Calculated properties

WCu5 (P-62m), on the lattice of WNi5; v2-sregTM; density of states within about 0.2 eV of the Fermi level: 0.320 states/eV per atom